formula  symmetry  method  ΔHf [eV per atom]
lithium uranium titanium selenide (LiUTiSe4)  Imma, No. 74  r²SCAN  -1.47
Sc6Ag2CO  Fm-3m  r²SCAN  -0.97
calcium aluminum hafnium oxide (Ca2Al2Hf2O9)  Pbcn, No. 60  r²SCAN  -3.55
Y2ScIn3Te6  C2/m  r²SCAN+rVV10  -1.09
barium platinum zinc silicide (Ba2Pt6ZnSi)  R-3m, No. 166  r²SCAN  -0.80
potassium titanium phosphide (K2TiP2)  Ibam, No. 72  r²SCAN+rVV10  -0.82
V2Ru intermetallic  C2/m, No. 12  r²SCAN  -0.33
MgRh2In intermetallic  Fm-3m, No. 225  r²SCAN  -0.60